According to r²SCAN, an O vacancy near the interface of amorphous ZrO2 on amorphous Al2O3 (4.1 Å into the amorphous ZrO2 from interface 2, at a site bonded to 3 Zr) (remark: one site in one model; shallow levels aren't counted; a lower structure may be missing) has a most stable defect charge state with the Fermi energy at the amorphous ZrO2 valence-band edge of 2 e and a stable charge q with the Fermi energy at the amorphous ZrO2 conduction-band edge of 0.00 e.